DFT results

AlMgLa3S7 in P63 / r2SCAN meta-GGA / maximum phonon wavenumber: 492 1/cm / maximum longitudinal phonon frequency at the Gamma point: 492 1/cm / average phonon frequency: 208 1/cm / Debye temperature Θ_D based on the mean phonon frequency ⟨ω⟩: 399 K / largest frequency gap in the phonon band structure: 66 1/cm / phonon zero-point energy E_ZP: 38.7 meV/atom
quadruple perovskite Ru4Cu3SrO12 / r2SCAN meta-GGA / vibrational free energy F_vib at T = 50 K: 65 meV/atom / vibrational free energy F_vib at T = 100 K: 64 meV/atom / vibrational free energy F_vib at T = 200 K: 57 meV/atom / vibrational free energy F_vib at T = 298 K: 42 meV/atom / vibrational free energy F_vib at T = 600 K: -40 meV/atom / vibrational free energy F_vib at T = 1000 K: -205 meV/atom